DFT results

Q: What does r²SCAN+rVV10 with HSE06 band edges give for the ZnSe(110)/Ba₃As₁₄(010) interface?
A: The valence-band offset (ZnSe minus Ba₃As₁₄) is -0.811 eV and the conduction-band offset (ZnSe minus Ba₃As₁₄) is -0.228 eV.

Task: estimate the r²SCAN+rVV10 result for P42/nmc ZrO2(001) on I-42m Zr3GeO8(001).
Answer: interface separation energy 3.25 J m-2, minimum interfacial distance 2.13 Å and interface dipole potential step ΔV 0.258 eV

Task: estimate the a dielectric-dependent hybrid + SOC result for Ca0.5Pb0.5Zr0.5Ge0.5O3/NaSbO3 on Ca0.5Pb0.5Zr0.5Ge0.5O3(001) (remark: this method failed a lab check: barrier for electrons).
Answer: conduction-band offset (NaSbO₃ minus Ca₀.₅Pb₀.₅Zr₀.₅Ge₀.₅O₃) -3.06 eV

Task: estimate the DFT-r2SCAN result for ZrReSi (No. 91).
Answer: K0 203 GPa

Task: estimate the r²SCAN+rVV10 result for a film of TiSe₂(0001) on Bi₂Ru₂O₇(111).
Answer: interface separation energy 0.853 J m-2, minimum interfacial distance 2.72 Å and contact potential difference Φ(TiSe₂) − Φ(Bi₂Ru₂O₇) 1.88 eV

Task: estimate the r²SCAN+rVV10 result for a film of hexagonal La(0001) on InGaO₃(0001).
Answer: minimum interfacial distance 2.27 Å and interface dipole potential step ΔV -0.884 eV

Q: What does DFT-r2SCAN give for Zr5Si3 on GaSb(001)?
A: The interfacial energy γ is 0.417 J m-2.

Task: estimate the r²SCAN with HSE06 band edges result for a Ca/Si(001) stack.
Answer: Schottky barrier to the conduction band 0.0942 eV and Schottky barrier to the valence band 1.02 eV
In the lab, Ca on Si shows a Schottky barrier for electrons of 0.4 eV (n-type Si, polycrystalline metal, I-V).

Q: What does DFT-r2SCAN give for Ca₃CdZr₂Ti₂O₁₂ (No. 77)?
A: The cell volume per atom is 12.0 Å^3/atom.

Q: What does r²SCAN with HSE06 band edges give for TiN on CdSe(0001) (remark: this method failed a lab check: a barrier's change between two contacts on one III–V crystal; this method failed a lab check: a barrier's change between two nitrides or other such compounds on Si or Ge)?
A: The Schottky barrier to the conduction band is -0.249 eV and the Schottky barrier to the valence band is 1.66 eV.

Q: What does r²SCAN+rVV10 with HSE06 band edges give for Fm-3m KCl(110) on Imma Zn2SnO4(010) [spinel (110)], fit 3?
A: The valence-band offset (KCl minus Zn₂SnO₄) is -1.42 eV and the conduction-band offset (KCl minus Zn₂SnO₄) is 2.36 eV.

Task: estimate the r²SCAN+rVV10 with HSE06 band edges result for the SrTiO₃(110)/LaTaO₄(001) interface, lattice match 2.
Answer: valence-band offset (SrTiO₃ minus LaTaO₄) -0.249 eV and conduction-band offset (SrTiO₃ minus LaTaO₄) -1.91 eV

Task: estimate the DD-r²SCANH with spin-orbit coupling result for Na₃Zn₂Al₃S₈ (No. 81).
Answer: theoretical band gap 4.68 eV

Q: What does DFT-r2SCAN give for ZnSbP (No. 92)?
A: The formation enthalpy is -0.16 eV atom⁻¹.

Task: estimate the r²SCAN+rVV10 result for the (100) facet of indium monotelluride (No. 225).
Answer: surface energy σ 0.38 J m-2

Task: estimate the r²SCAN+rVV10 with HSE06 band edges result for the PbClF(001)/SrF₂(111) interface.
Answer: valence-band offset (PbClF minus SrF₂) 1.96 eV and conduction-band offset (PbClF minus SrF₂) -2.82 eV